DFT results

Crystal  System  Method  Remark  Activation energy in the easiest direction minus the bulk value [eV]  Lowest grain-boundary diffusion activation energy relative to bulk, including the segregation energy [eV]
S diffusion along the Σ9 (221)[1-10] symmetric tilt grain boundary in fcc Rh  -  PBEsol  the same calculation in r2SCAN missed its lab check; may depend on the cell's width  -1.74  -3.43
Fe diffusion along the coincidence interface of Cu(111) with β-Si3N4(0001)  matched at 9:1 surface cells, rotated by 0°, Si3N4 strained by -0.3% and -0.3%  PBEsol  the same calculation in r2SCAN missed its lab check; an idealized interface; may depend on the cell's width  -0.01  -0.46